DFT results

compound; symmetry; theory; result; experiment
GaGe2Bi; R3m; DFT-r2SCAN; "density 6.42 g/cm³; energy above competing phases 94 meV/atom; cohesive energy 3.14 eV/atom; states at Fermi level 0.09 per eV per atom"; -
PtVSbS6; P312, no. 149; r2SCAN+rVV10; "density 4.97 g/cm³; cohesive energy 4.15 eV/atom"; -
CuSi2N3; Cmc2_1, no. 36; DFT-r2SCAN; "density 4.52 g/cm³; cohesive energy 5.46 eV/atom"; -
SrTiO2; C2/m, no. 12; r2SCAN+U; "density 4.72 g/cm³; energy above competing phases 83 meV/atom; states at Fermi level 0.10 per eV per atom"; -
Co2FeSe3; R-3c, no. 167; r2SCAN+rVV10; "density 6.87 g/cm³; energy above competing phases 90 meV/atom; cohesive energy 4.07 eV/atom; states at Fermi level 0.39 per eV per atom"; -
BaMgPb; P4/nmm, no. 129; DFT-r2SCAN; "density 5.99 g/cm³; energy above competing phases -88 meV/atom; cohesive energy 2.83 eV/atom; states at Fermi level 0.08 per eV per atom"; -
YMn2Si2; I4/mmm, no. 139; DFT-r2SCAN; "density 5.36 g/cm³; cohesive energy 4.61 eV/atom; states at Fermi level 0.377 per eV per atom"; density = 5.18 g/cm³ (ThCr2Si2 type, powder, 293 K, from lattice constants, neutron diffraction)
ScGeBO5; C2/c, no. 15; r2SCAN+rVV10; "density 4.79 g/cm³; energy above competing phases 57 meV/atom; cohesive energy 6.34 eV/atom"; -